* ordered Sc0.6In0.4N (110) surface [I4/mmm, tetragonal], 4.5 Å thin film: DFT (LDA) (remark: doubtful: it includes the strain energy of another functional's geometry) surface energy per unit area 1.2 J/m2
* rock-salt quicklime (001) surface, 14.3 Å thin film: HSE06@PBE calculated band gap 4.3 eV; vs observed: bulk CaO (Fm-3m): band gap 6.9 eV (direct, from optical data)
* NiAuSn2 (11-20) surface [P-3m1, trigonal], 10.4 Å thin film: RPBE DOS near E_F (about ±0.2 eV) 0.604 states/eV per atom
* In9Al2GaSe12 [P31m]: vdW-DF2 hole effective mass (harmonic mean over directions) 0.161 mₑ